{"compound": "hexagonal Hf3Cu2Zn3", "space_group": "P-62m", "system": "neutral Cu vacancy defect, 24-atom supercell, referenced to the pure elements", "method": "OFR2", "remark": "doubtful: it includes the strain energy of another functional's geometry", "formation enthalpy [eV]": 1.08}
{"compound": "hexagonal ordered In0.5Ga0.5S", "space_group": "P63mc", "system": "neutral Ga vacancy defect, 32-atom supercell, referenced to the pure elements", "method": "LDA", "remark": "doubtful: it includes the strain energy of another functional's geometry", "formation enthalpy [eV]": 2.68}
{"compound": "triclinic Ti8ZnSb2", "space_group": "P-1", "system": "neutral Ti vacancy defect (site 3 of 4), 33-atom supercell, referenced to the pure elements", "method": "MS-PBEl", "remark": "doubtful: it includes the strain energy of another functional's geometry", "formation enthalpy [eV]": 1.64}
{"compound": "monoclinic ZrSnS3Se", "space_group": "Cm", "system": "neutral Se vacancy defect, 36-atom supercell, referenced to the pure elements", "method": "rVV10", "formation enthalpy [eV]": 0.73}
{"compound": "tetragonal RuNi6Zn", "space_group": "P4/mmm", "system": "neutral Ru vacancy defect, 32-atom supercell, referenced to the pure elements", "method": "optB86b-vdW", "remark": "doubtful: it includes the strain energy of another functional's geometry", "formation enthalpy [eV]": 1.05}
{"compound": "tetragonal Ru4Ir5", "space_group": "I4/mmm", "system": "neutral Ir vacancy defect (next to 6 Ir and 6 Ru), 27-site supercell, μ_Ru at the Ru-rich limit", "method": "PBEsol", "remark": "doubtful", "formation enthalpy [eV]": 2.81}
{"compound": "tetragonal CoCu4Al2", "space_group": "I4mm", "system": "neutral Cu vacancy defect (next to 4 Al, 4 Co and 4 Cu), 35-atom supercell, referenced to the pure elements", "method": "MACE-MPA-0 (machine-learned potential)", "formation enthalpy [eV]": 0.76}
{"compound": "Ni8Ge3Si", "space_group": "Imm2", "system": "neutral Ni vacancy (site 1 of 5), 36-atom cell, from the pure elements", "method": "r2SCAN+rVV10", "formation enthalpy [eV]": 0.03}
{"compound": "orthorhombic Fe4Co3NiB4", "space_group": "Amm2", "system": "neutral Fe vacancy defect (site 2 of 3), 36-atom supercell, referenced to the pure elements", "method": "r2SCAN+rVV10", "remark": "doubtful: it includes the strain energy of another functional's geometry", "formation enthalpy [eV]": 2.20}
{"compound": "tetragonal La2Pd5Ge2", "space_group": "P4/mmm", "system": "neutral Ge-on-Pd antisite (14-fold site), 36-atom supercell, referenced to the pure elements", "method": "HSE06", "remark": "doubtful: it includes the strain energy of another functional's geometry", "formation enthalpy [eV]": 0.93}
{"compound": "rhombohedral Zn7S4Te3", "space_group": "R3m", "system": "neutral Zn vacancy defect (site 3 of 7), 42-atom supercell, referenced to the pure elements", "method": "HSE06", "remark": "doubtful: it includes the strain energy of another functional's geometry", "formation enthalpy [eV]": 4.56}
{"compound": "HfSn2S2Se4", "system": "neutral S vacancy defect in a sheet, 27-atom supercell, referenced to the pure elements", "method": "optB88-vdW", "remark": "doubtful: it includes the strain energy of another functional's geometry", "formation enthalpy [eV]": 1.12}
{"compound": "rhombohedral Nb3C2", "space_group": "R-3c", "system": "neutral Nb vacancy defect, 40-site supercell, μ_C at the C-rich limit", "method": "r2SCAN", "formation enthalpy [eV]": 3.53}
{"compound": "cubic Cs2LiYI6", "space_group": "Fm-3m", "system": "neutral Li vacancy defect, 40-atom supercell, referenced to the pure elements", "method": "AM05", "remark": "doubtful: it includes the strain energy of another functional's geometry", "formation enthalpy [eV]": 2.74}
{"compound": "trigonal Ga3N2P", "space_group": "P3m1", "system": "neutral Ga vacancy defect (next to 3 N), 24-atom supercell, referenced to the pure elements", "method": "PBEsol", "formation enthalpy [eV]": 4.21}
{"compound": "triclinic Y4Ni2InSn4", "space_group": "P-1", "system": "neutral Sn vacancy defect (3-fold site), 33-atom supercell, referenced to the pure elements", "method": "r2SCAN+rVV10", "formation enthalpy [eV]": 3.18}
{"compound": "monoclinic Ga6P5As", "space_group": "P2", "system": "neutral Ga vacancy defect (next to 1 As and 3 P), 24-atom supercell, referenced to the pure elements", "method": "PET-OMat-S+D3(BJ) (machine-learned potential)", "formation enthalpy [eV]": 3.98}
{"compound": "rhombohedral Ga4Al3Sb7", "space_group": "R3", "system": "neutral Sb vacancy defect (next to 2 Al and 2 Ga), 28-atom supercell, referenced to the pure elements", "method": "SCAN+rVV10", "remark": "doubtful: it includes the strain energy of another functional's geometry", "formation enthalpy [eV]": 3.50}
{"compound": "monoclinic RbNaAgSb", "space_group": "P21/m", "system": "neutral Ag-on-Sb antisite, 32-atom supercell, referenced to the pure elements", "method": "HSE06", "remark": "doubtful: it includes the strain energy of another functional's geometry", "formation enthalpy [eV]": 2.92}
{"compound": "triclinic InTaOBr4", "space_group": "P1", "system": "neutral H interstitial defect, 28-atom supercell, referenced to the pure elements", "method": "PET-OMAD-S (machine-learned potential)", "remark": "doubtful: it includes the strain energy of another functional's geometry", "formation enthalpy [eV]": 0.48}
{"compound": "orthorhombic Al6P2As3Sb", "space_group": "Pmm2", "system": "neutral As vacancy defect (site 2 of 3), 24-atom supercell, referenced to the pure elements", "method": "SevenNet-0 (machine-learned potential)", "formation enthalpy [eV]": 3.11}
{"compound": "cubic NbCo4Cu", "space_group": "F-43m", "system": "neutral Co-on-Cu antisite, 24-atom supercell, referenced to the pure elements", "method": "PET-OMat-S (machine-learned potential)", "formation enthalpy [eV]": 0.09}
{"compound": "LaInO", "space_group": "P4/nmm", "system": "neutral In-on-La antisite, 24-atom cell, from the pure elements", "method": "SevenNet-0 (machine-learned potential)", "formation enthalpy [eV]": 3.71}
{"compound": "monoclinic LaAg6Al6", "space_group": "C2/m", "system": "neutral B interstitial defect, 26-atom supercell, referenced to the pure elements", "method": "HSE06", "remark": "doubtful: it includes the strain energy of another functional's geometry", "formation enthalpy [eV]": 1.82}
{"compound": "rhombohedral Li2MgCoF6", "space_group": "R3", "system": "neutral Li vacancy defect (3-fold site), 40-atom supercell, referenced to the pure elements", "method": "PBEsol", "formation enthalpy [eV]": 3.41}
{"compound": "monoclinic Ta2Nb2As5P3", "space_group": "Cm", "system": "neutral As vacancy defect (next to 2 Nb, 3 P and 1 Ta), 36-atom supercell, referenced to the pure elements", "method": "PBEsol", "remark": "doubtful: it includes the strain energy of another functional's geometry", "formation enthalpy [eV]": 3.08}
{"compound": "monoclinic Ba2VS4", "space_group": "P21/m", "system": "neutral S vacancy defect (site 1 of 3), 28-atom supercell, referenced to the pure elements", "method": "HSE06", "remark": "doubtful: it includes the strain energy of another functional's geometry", "formation enthalpy [eV]": 2.62}
{"compound": "trigonal In2Bi2Se5", "space_group": "P-3m1", "system": "neutral Se vacancy defect (next to 3 Bi), 36-atom supercell, referenced to the pure elements", "method": "optB88-vdW", "remark": "doubtful: it includes the strain energy of another functional's geometry", "formation enthalpy [eV]": 1.29}
{"compound": "trigonal In4Ga2Se5S", "space_group": "P3m1", "system": "neutral In vacancy defect (site 2 of 4), 36-atom supercell, referenced to the pure elements", "method": "SevenNet-0 (machine-learned potential)", "remark": "doubtful: it includes the strain energy of another functional's geometry", "formation enthalpy [eV]": 1.58}
{"compound": "trigonal ordered Ga0.5Al0.5As", "space_group": "P3m1", "system": "neutral Ga vacancy defect (site 1 of 3), 48-atom supercell, referenced to the pure elements", "method": "PBEsol+D3(BJ)", "remark": "doubtful: it includes the strain energy of another functional's geometry", "formation enthalpy [eV]": 3.51}
{"compound": "tetragonal TiTa2W5", "space_group": "I4/mmm", "system": "neutral Ti vacancy defect, 32-atom supercell, referenced to the pure elements", "method": "PET-OMAD-S (machine-learned potential)", "formation enthalpy [eV]": 4.32}
{"compound": "hexagonal CrIr2", "space_group": "P-62m", "system": "neutral Ir vacancy defect (12-fold site), 27-site supercell, μ_Cr at the Cr-rich limit", "method": "HSE06", "remark": "doubtful: it includes the strain energy of another functional's geometry", "formation enthalpy [eV]": 2.67}